Calculated properties

| Crystal | Method | Remark | Reaction free energy with each gas at 1 bar (200 °C) [eV] | Reaction free energy with each gas at 1 bar (300 °C) [eV] | Reaction free energy with each gas at 1 bar (400 °C) [eV] |
|---|---|---|---|---|---|
| heterogeneous reaction Mo(PF₃)₆(gas) + 2 SiHCl₃(gas) + 2 H₂(gas) → MoSi₂(solid) + 6 PF₃(gas) + 6 HCl(gas) | RPBE//rev-vdW-DF2 | this method missed its lab check, putting depositions too far uphill | -1.01 | -2.11 | -3.19 |